First-principles data

W5Mo2 (Fmmm), under biaxial strain of +0.75% in the (100) plane
functional: DFT-PBE
volume: 16.2 Å³ per atom

Pd3Y2AlI2 (I-4m2)
functional: PBE+D3(BJ)
volume: 25.1 Å³ per atom

BiVC2 (P3m1)
functional: PBE+D3(BJ)
volume: 15.6 Å³ per atom

Li3AuI4 (I4/mmm)
functional: DFT-PBE
lowest optical phonon at the zone centre (negative if imaginary): 27.69 cm⁻¹